Simulation summary

crystal  system  theory  remark  result
iron–antimony neutral-atom pair in isolation  lowest electronic state found, relative to the separated-atom limit  scalar-relativistic PBE0  not checked against measurements  pair interaction energy at an interatomic distance of 2.2 Å -1.122 eV
niobium–antimony neutral-atom pair in isolation  lowest electronic state found, relative to the separated-atom limit  scalar-relativistic CCSD(T)  not checked against measurements; less sure, as one determinant describes the pair poorly  pair interaction energy at an interatomic distance of 1.4 Å 50.11 eV
an isolated pair of neutral Ge and Cs atoms  lowest electronic state found, relative to the separate atoms  scalar-relativistic ωB97M-V  not checked against measurements  pair interaction energy at an interatomic distance of 2.2 Å 1.837 eV; pair interaction energy at an interatomic distance of 2.4 Å 0.461 eV; pair interaction energy at an interatomic distance of 2.6 Å -0.424 eV; pair interaction energy at an interatomic distance of 2.8 Å -1.110 eV
sodium–calcium neutral-atom pair in isolation  lowest electronic state found, relative to the separated-atom limit  scalar-relativistic ωB97M-V  not checked against measurements  pair interaction energy at an interatomic distance of 0.4 Å 1038.8 eV; pair interaction energy at an interatomic distance of 0.45 Å 763.4 eV; pair interaction energy at an interatomic distance of 0.5 Å 559.2 eV; pair interaction energy at an interatomic distance of 0.6 Å 316.2 eV; pair interaction energy at an interatomic distance of 0.7 Å 193.2 eV; pair interaction energy at an interatomic distance of 0.8 Å 126.8 eV
an isolated pair of neutral Ge and La atoms  lowest electronic state found, relative to the separate atoms  scalar-relativistic Hartree-Fock  not checked against measurements  pair interaction energy at an interatomic distance of 0.3 Å 10547.2 eV; pair interaction energy at an interatomic distance of 0.35 Å 7155.2 eV; pair interaction energy at an interatomic distance of 0.4 Å 4943.1 eV; pair interaction energy at an interatomic distance of 0.45 Å 3472.6 eV; pair interaction energy at an interatomic distance of 0.5 Å 2524.9 eV; pair interaction energy at an interatomic distance of 0.6 Å 1430.0 eV
scandium–zinc neutral-atom pair in isolation  lowest electronic state found, relative to the separated-atom limit  scalar-relativistic MP2  not checked against measurements  pair interaction energy at an interatomic distance of 1.8 Å 4.660 eV; pair interaction energy at an interatomic distance of 2 Å 2.476 eV; pair interaction energy at an interatomic distance of 2.2 Å 1.429 eV; pair interaction energy at an interatomic distance of 2.4 Å 0.768 eV; pair interaction energy at an interatomic distance of 2.6 Å 0.327 eV
argon–tantalum neutral-atom pair in isolation  lowest electronic state found, relative to the separated-atom limit  scalar-relativistic ωB97M-V  not checked against measurements; lacks spin-orbit coupling, which matters here  pair interaction energy at an interatomic distance of 1 Å 143.1 eV; pair interaction energy at an interatomic distance of 1.1 Å 94.75 eV; pair interaction energy at an interatomic distance of 1.2 Å 63.45 eV; pair interaction energy at an interatomic distance of 1.3 Å 42.89 eV; pair interaction energy at an interatomic distance of 1.4 Å 29.24 eV; pair interaction energy at an interatomic distance of 1.5 Å 19.99 eV
magnesium–iodine neutral-atom pair in isolation  lowest electronic state found, relative to the separated-atom limit  scalar-relativistic ωB97M-V  not checked against measurements  pair interaction energy at an interatomic distance of 0.5 Å 1215.9 eV; pair interaction energy at an interatomic distance of 0.6 Å 718.3 eV; pair interaction energy at an interatomic distance of 0.7 Å 447.4 eV; pair interaction energy at an interatomic distance of 0.8 Å 277.0 eV; pair interaction energy at an interatomic distance of 0.9 Å 173.8 eV; pair interaction energy at an interatomic distance of 1 Å 112.6 eV
an isolated pair of neutral Si and W atoms  lowest electronic state found, relative to the separate atoms  scalar-relativistic CCSD(T)  not checked against measurements  pair interaction energy at an interatomic distance of 0.25 Å 9694.0 eV; pair interaction energy at an interatomic distance of 0.3 Å 6162.3 eV; pair interaction energy at an interatomic distance of 0.6 Å 804.9 eV; pair interaction energy at an interatomic distance of 0.7 Å 473.6 eV; pair interaction energy at an interatomic distance of 0.8 Å 294.4 eV
fluorine–scandium neutral-atom pair in isolation  lowest electronic state found, relative to the separated-atom limit  scalar-relativistic Hartree-Fock  not checked against measurements  pair interaction energy at an interatomic distance of 0.4 Å 869.5 eV; pair interaction energy at an interatomic distance of 0.45 Å 646.2 eV; pair interaction energy at an interatomic distance of 0.5 Å 475.7 eV; pair interaction energy at an interatomic distance of 0.6 Å 256.4 eV; pair interaction energy at an interatomic distance of 0.7 Å 142.7 eV; pair interaction energy at an interatomic distance of 0.8 Å 83.10 eV
nitrogen–xenon neutral-atom pair in isolation  lowest electronic state found, relative to the separated-atom limit  scalar-relativistic MP2  not checked against measurements  pair interaction energy at an interatomic distance of 1.8 Å 2.982 eV; pair interaction energy at an interatomic distance of 2 Å 2.435 eV; pair interaction energy at an interatomic distance of 2.2 Å 1.662 eV; pair interaction energy at an interatomic distance of 2.4 Å 0.920 eV; pair interaction energy at an interatomic distance of 2.6 Å 0.481 eV; pair interaction energy at an interatomic distance of 2.8 Å 0.235 eV
aluminum–iodine neutral-atom pair in isolation  lowest electronic state found, relative to the separated-atom limit  scalar-relativistic PBE0  not checked against measurements  pair interaction energy at an interatomic distance of 0.25 Å 7371.9 eV; pair interaction energy at an interatomic distance of 0.3 Å 4915.8 eV; pair interaction energy at an interatomic distance of 0.35 Å 3412.6 eV; pair interaction energy at an interatomic distance of 0.4 Å 2409.3 eV; pair interaction energy at an interatomic distance of 0.45 Å 1745.0 eV; pair interaction energy at an interatomic distance of 0.5 Å 1298.3 eV
yttrium–molybdenum neutral-atom pair in isolation  lowest electronic state found, relative to the separated-atom limit  scalar-relativistic r2SCAN  not checked against measurements  pair interaction energy at an interatomic distance of 2.2 Å -1.444 eV
sulfur–krypton neutral-atom pair in isolation  lowest electronic state found, relative to the separated-atom limit  scalar-relativistic MP2  not checked against measurements  pair interaction energy at an interatomic distance of 0.9 Å 174.9 eV; pair interaction energy at an interatomic distance of 1 Å 117.6 eV; pair interaction energy at an interatomic distance of 1.1 Å 77.95 eV; pair interaction energy at an interatomic distance of 1.2 Å 51.06 eV; pair interaction energy at an interatomic distance of 1.3 Å 33.18 eV; pair interaction energy at an interatomic distance of 1.4 Å 21.45 eV
an isolated pair of neutral Os atoms  lowest electronic state found, relative to the separate atoms  scalar-relativistic ωB97M-V  not checked against measurements  pair interaction energy at an interatomic distance of 0.45 Å 7592.6 eV; pair interaction energy at an interatomic distance of 0.5 Å 5331.6 eV; pair interaction energy at an interatomic distance of 0.6 Å 2693.6 eV; pair interaction energy at an interatomic distance of 0.7 Å 1471.3 eV; pair interaction energy at an interatomic distance of 0.8 Å 838.4 eV; pair interaction energy at an interatomic distance of 0.9 Å 490.1 eV
molybdenum–antimony neutral-atom pair in isolation  lowest electronic state found, relative to the separated-atom limit  scalar-relativistic MP2  not checked against measurements  pair interaction energy at an interatomic distance of 1.4 Å 49.03 eV; pair interaction energy at an interatomic distance of 1.5 Å 32.61 eV; pair interaction energy at an interatomic distance of 1.8 Å 7.858 eV; pair interaction energy at an interatomic distance of 2 Å 1.862 eV; pair interaction energy at an interatomic distance of 2.2 Å -0.521 eV; pair interaction energy at an interatomic distance of 2.4 Å -1.357 eV